optB88-vdW//r2SCAN+rVV10 predicts that the reaction Mo(CO)6 → Mo(CO)5* + CO on Si0.5Ge0.5(100)-(2×1), with one H on each dimer atom (1.22 nm² cell) (remark: r2SCAN+rVV10 missed its lab check on barriers; one random arrangement of the alloy) has a reaction barrier from the adsorbed state of 1.32 eV and an apparent barrier (transition state vs. separated reactants) of 0.78 eV. rev-vdW-DF2//r2SCAN+rVV10 predicts that the reaction Ru(EtCp)(NC4H4) → Ru(NC4H4)* + EtCp* (Ru(EtCp)(NC4H4) = (ethylcyclopentadienyl)(pyrrolyl)ruthenium) on hydroxylated monoclinic ZrO2(-111) with 4.5 bridging OH nm⁻² (1.33 nm² supercell) (remark: r2SCAN+rVV10 missed its lab check on barriers) has a reaction barrier from the adsorbed state of 3.01 eV and an apparent barrier (transition state vs. separated reactants) of 1.58 eV. rev-vdW-DF2//r2SCAN+rVV10 gives the reaction N-H* + Si(nPr)(OMe)3 → N-Si(nPr)(OMe)2* + MeOH (first ligand exchange) on beta-Si3N4 (0001) surface, 6.0 NH2/nm² + 6.0 NH/nm² (1.50 nm² surface cell) (remark: r2SCAN+rVV10 missed its lab check on barriers; a higher saddle may lie on the way) an energy barrier measured from the adsorbed state of 1.12 eV, an apparent activation energy (TS relative to the separated reactants) of 0.43 eV, an activation energy of the reverse reaction starting from the adsorbed products of 0.87 eV and an energetic span of the reaction path, desorption included (largest rise from any state to a later one) of 1.12 eV. RPBE//r2SCAN+rVV10 predicts that the reaction SiMe2(NMe2)2 → C6H17N2Si* + H* (by C-H scission; SiMe2(NMe2)2 = bis(dimethylamino)dimethylsilane) on bare Co(0001) (0.84 nm² cell) (remark: r2SCAN+rVV10 missed its lab check on barriers; crowded by its periodic images) has a reaction barrier from the adsorbed state of 0.89 eV and an apparent barrier (transition state vs. separated reactants) of 1.94 eV. RPBE//r2SCAN+rVV10 predicts that the reaction GeH2(g) + H* → GeH3* (insertion in a surface bond) at a surface Si atom on H-covered Si(110) (1.25 nm² cell) (remark: not checked against measurements) has an energy barrier measured from the adsorbed state of 0.26 eV, an apparent activation energy (TS relative to the separated reactants) of -0.10 eV and an E_a,rev of 1.38 eV. r2SCAN+rVV10 predicts that the reaction SiHCl3(g) → SiHCl2* + Cl* (dissociative adsorption; SiHCl2 goes to the P atom and Cl to the Si atom) at the two atoms of one dimer (bare Si and bare P) on otherwise H-covered Si(001) with a (2×1) reconstruction (2.36 nm² surface cell) (remark: this method missed its lab check on barriers; the saddle covers only part of the step) has an energy barrier measured from the adsorbed state of 0.60 eV, an apparent activation energy (TS relative to the separated reactants) of 0.24 eV, an E_a,rev of 0.95 eV and a max(E_j − E_i) over all states i and later states j of the reaction path of 0.60 eV. RPBE//r2SCAN+rVV10 predicts that the reaction C4H9S* → C4H8 + SH* at a full inhibitor layer of butanethiol (bound by BuSH → C4H9S* + ½ H2; 5.9 per nm²) on clean (110) facet of Mo (1.54 nm² supercell) (remark: r2SCAN+rVV10 missed its lab check on layers' densities and losses; a higher saddle may lie on the way) has an activation energy barrier of 1.70 eV and a largest E_a from a path minimum of 1.54 eV. ωB97M-V//r2SCAN+rVV10 gives the etch step *Hf + *OH + HCl(g) + H2O(g) → *Hf-Cl + H2O(g) + H2O(g) (HCl turning OH into H2O, with H2O as the proton's relay) on aminated monoclinic HfO2(001), with 3.8 bridging NH2 and 3.8 bridging OH per nm² (1.06 nm² cell) (remark: not checked against measurements; a barrierless path may exist; the surface is metastable, as it has a lower form) an energy barrier from the adsorbed state of 0.08 eV and an energy of the transition state relative to the isolated reactants of -0.63 eV. HSE06-D3(BJ)//r2SCAN+rVV10 gives the reaction O-H* + MoF6 → O-MoF5* + HF (first ligand exchange) on hydroxylated α-Al2O3(0001) with 15.3 bridging OH/nm² (1.37 nm² surface cell) (remark: r2SCAN+rVV10 missed its lab check on barriers) an E_a (relative to an intermediate) of 0.14 eV, an apparent activation energy (TS relative to the separated reactants) of -0.53 eV, a backward barrier from an intermediate of 0.86 eV and an energetic span of the reaction path, desorption included (largest rise from any state to a later one) of 0.64 eV. rev-vdW-DF2//r2SCAN+rVV10 gives the reaction O-H* + Ir(acac)3 → O-Ir(acac)2* + Hacac (Ir(acac)3 = tris(acetylacetonato)iridium) at a full inhibitor layer of (dimethylamino)trimethylsilane (bound by SiMe3(NMe2) + H* → SiC3H9* + C2H7N; 2.8 per nm²) on amorphous SiO2 with 4.1 OH/nm² (1.45 nm² supercell) (remark: not checked against measurements; crowded by its periodic images; from a constrained structure, not a true saddle; one patch of a glass that a learned potential made; the slab has a lower form) a reaction barrier from the adsorbed state of 5.01 eV. RPBE//r2SCAN+rVV10 gives the reaction S (adatom) + Si (top layer) → S (top layer) + Si (adatom) (an adatom's exchange into the top layer) on clean Si(001)-(2×1) under −3.0% biaxial strain (2.22 nm² surface cell) (remark: not checked against measurements) a reaction barrier of 1.47 eV, an E_a,rev of 0.86 eV and a max(E_j − E_i) over all states i and later states j of the reaction path of 1.51 eV. HSE06-D3(BJ)//r2SCAN+rVV10 predicts that the reaction SiH4(g) + H* → SiH3* + H2(g) (exchange with a surface group; the molecule's Si atom gives one of its own H atoms to the leaving group, and takes the surface's) at a surface Si atom on H-terminated Si0.75Ge0.25(001)-(2×1), pseudomorphically strained to Si (−1.0%) (2.36 nm² surface cell) (remark: not checked against measurements; one random arrangement of the alloy) has an energy barrier measured from the adsorbed state of 2.37 eV, an apparent activation energy (TS relative to the separated reactants) of 2.07 eV, an activation energy of the reverse reaction starting from the adsorbed products of 2.40 eV and an energetic span of the reaction path, desorption included (largest rise from any state to a later one) of 2.37 eV. r2SCAN+rVV10 predicts that the reaction [C6H6N]* + MoCl5 → Cl* + [C6H6N]MoCl4 at a full inhibitor layer of aniline (bound by aniline → C6H6N* + H*; 4.5 per nm²) on bare (001) face of TiSi2 in the C54 structure (Strukturbericht notation) (1.57 nm² supercell) (remark: not checked against measurements; from a constrained structure, not a true saddle; the adsorbed precursor is ionized, so this holds only at about one per cell; the slab has a lower form) has a reaction barrier from the adsorbed state of 1.66 eV. HSE06-D3(BJ)//r2SCAN+rVV10 predicts that the reaction H* + H* → H2(g) (recombinative desorption) at neighbouring atoms of two dimers in one row (Si-H and Si-H) on H-terminated Si(001)-(2×1) with a nearby top-layer Sb atom (one atom, nearest equivalent site not bonded to the reaction site) (Sb without H, 2.36 nm² supercell) (remark: r2SCAN+rVV10 missed its lab check on barriers) has a reaction barrier of 2.31 eV, an activation energy of the reverse reaction starting from the adsorbed products of 0.06 eV and an energetic span of the reaction path, desorption included (largest rise from any state to a later one) of 2.33 eV. rev-vdW-DF2//r2SCAN+rVV10 gives the reaction HfCp(OMe)3 → Hf(C5H5)(OMe)2* + OMe* (HfCp(OMe)3 = (cyclopentadienyl)trimethoxohafnium) on clean (111) facet of Cu (0.88 nm² supercell) (remark: r2SCAN+rVV10 missed its lab check on barriers; crowded by its periodic images) a reaction barrier from the adsorbed state of 0.65 eV and an apparent barrier (transition state vs. separated reactants) of -0.17 eV. rev-vdW-DF2//r2SCAN+rVV10 gives the reaction Mg(C5H5)2(g) → MgC5H5* + C5H5* (dissociative adsorption; MgC5H5 goes to the N atom and C5H5 to the In atom) at two bonded surface atoms (bare In and bare N) on clean (10-10) face of InN (1.61 nm² surface cell) (remark: r2SCAN+rVV10 missed its lab check on barriers; a higher saddle may lie on the way; the saddle covers only a later part of the step; the saddle may be that of another motion) an E_a (relative to an intermediate) of 0.76 eV, an apparent activation energy (TS relative to the separated reactants) of -2.32 eV and a backward barrier from an intermediate of 0.11 eV.